crystal; symmetry; functional; DOS(E_F) [per eV per atom]
Tl3Cu2Br2Cl5; I4/mmm; r²SCAN+U+rVV10; 0.16
Ca3Zn9Ga2; Immm; DFT-r2SCAN; 0.34
La4Ag5Sb7; I-42m; r²SCAN+rVV10; 0.16
Sr2MnRhO6; I4/m; r²SCAN+U; 0.38
LiEu2Ge3; Pnnm; DFT-r2SCAN; 0.61
BiIrTe; P2_1/c; r²SCAN+rVV10; 0.13
AgMgSnSe4; Imma; r²SCAN+rVV10; 0.35
TaNb2C2; Immm; DFT-r2SCAN; 0.34
PdSbO4; Cmmm; DFT-r2SCAN; 0.19
La2FeC2; Pnma; DFT-r2SCAN; 0.50
Ca4Sn5Ge2; P2/m; DFT-r2SCAN; 0.36
LaPdAsO; P4/nmm; DFT-r2SCAN; 0.37